Computed values

crystal, space group, system, functional, E_vac − EF [eV]
Rh₂ZnSn₄(101̄1) surface, "R3̄m, No. 166", thickness t = 11.1 Å, HSE12s, 4.49
MnCoPt₂Ni₂(110) surface, "P2/m, No. 10", thickness t = 13.7 Å, DFT-r2SCAN, 4.64
Ti₂Ta₂Ru₃Cu(112̄0) surface, "R3m, No. 160", thickness t = 10.9 Å, r2SCAN+D3(BJ)-ATM, 4.49
Sc₅PSe₄(100) surface, "I4/m, No. 87", thickness t = 12.8 Å, DFT-PBEsol, 3.09